DFT results

According to r2SCAN+D4, Ta₃Nb₂O₁₁ClF [Cmcm] has a cell volume per atom of 14.9 A^3/atom.
At the r2SCAN+rVV10 level, Hf6PdZn [Pm-3] shows a cell volume per atom of 19.6 A^3/atom.